Simulation summary

Within r2SCAN, an O vacancy near the interface of amorphous ZrO2 on amorphous Al2O3 (1.9 Å into the amorphous Al2O3 from interface 1) (remark: one site in one model; one charge is only metastable; includes a wider rearrangement of the stack; a lower structure may be missing; the same calculation in HSE06 missed its lab check) is found to have an E_t − E_v (+2/+1), a-ZrO2 of 5.01 eV.
Within r2SCAN, vacant O site near the boundary between non-crystalline ZrO2 and non-crystalline SiO2 (0.3 Å into the amorphous ZrO2 from interface 1) (remark: one site in one model; the glass itself may hold the carrier; the same calculation in HSE06 missed its lab check) is found to have an E_t − E_v (0/-1), a-ZrO2 of 3.90 eV.